Computed values

r2SCAN+rVV10 predicts that NbW₃ [P4/mmm] has a mean density of states in a window of roughly ±0.2 eV centred on EF of 0.373 states/eV per atom and an average band velocity magnitude at EF of 8.042 10⁵ m/s.